Ti<sub>3</sub>In, (10-10) film, slab thickness of about 10 Å by r²SCAN (remark: doubtful: the cells may differ in a second way, such as a distortion that only some of them made, so their differences needn't come from the stated change) -> N(E) within ~0.2 eV of E<sub>F</sub> 1.329 states/eV per atom